r²SCAN on HSE06 geometries gives the B$_{Al}$–S$_{N}$ center in wurtzite aluminium nitride (charge 0, spin 1/2, about Cs symmetry, nucleus: Al with 4 N at 1.87 to 1.93 Å, 3.09 Å from the atom with the most spin, mean of 2 alike) (remark: this charge is never the stable one; the isotropic part lacks core polarization) a ²⁷Al Fermi contact coupling A$_{iso}$ of 17.7 MHz and a ²⁷Al dipolar hyperfine coupling b (A$_{∥}$ = a$_{iso}$ + 2b) of 1.30 MHz.